Simulation summary

crystal, space group, system, method, energy of formation [eV per atom], lab value
triclinic CeBi6O12, "P1, triclinic", -, r2SCANh, -1.54, -
triclinic CaP3NOF18, "P1, triclinic", -, r2SCAN+rVV10, -2.75, -
RbLiMg5Zn2Te8, C2, -, DFT (r2SCAN), -0.91, -
orthorhombic HfSnGeO6, "Pna21, orthorhombic", -, DFT (r2SCAN), -2.46, -
tetragonal Pd2CuGa, "I4/mmm, tetragonal", -, DFT (PBEsol), -0.51, -
Tl3Ta4O12, R-3m, -, DFT (r2SCAN), -2.47, -
monoclinic ordered In0.5Ga0.5SeCl, "P21, monoclinic", -, hybrid DFT (HSE06), -0.94, -
tetragonal TaNb2B3O12, "I41/amd, tetragonal", -, DFT (r2SCAN), -2.84, -
cubic LiMoOsIr, "F-43m, cubic", -, r2SCAN+rVV10, -0.08, -
monoclinic Mg5Al6O14, "P2/m, monoclinic", -, DFT (r2SCAN), -3.12, -
trigonal HfZr2N3, "P-3m1, trigonal", -, DFT (r2SCAN), -1.94, -
KCoO2, R-3m, no spin, r2SCAN+U, -1.36, -
cubic Sr2NiO4, "Fd-3m, cubic", -, DFT (r2SCAN), -1.79, -
wurtzite ZnS, -, -, r2SCAN+rVV10, -0.97, "ZnS (β, F-43m): formation enthalpy -203 kJ/mol"
trigonal Mg3Te2Br2, "P-3m1, trigonal", -, r2SCAN+rVV10, -1.04, -
tetragonal YPt2Be2, "I4/mmm, tetragonal", -, DFT-LDA, -0.88, -